## YSc2In2N5 (R3m), ε_[0001] = +0.75%, uniaxial
PBEsol results
electron band mass: 0.54 m_e

## ordered Cs0.25Li0.75TaS3 (Im-3)
TPSSh results
theoretical min. direct gap: 0.592 eV
50th-percentile optical transition energy: 1.659 eV

## CdGa4As4Se (R3m), ε_[11-20] = +3%, uniaxial
r2SCAN results
mean atomic volume: 24.2 Å^3/atom

## Ti4CO2N (P4/mmm)
PBEsol results
electronic density of states near the Fermi level (within about 0.4 eV): 0.489 states/eV per atom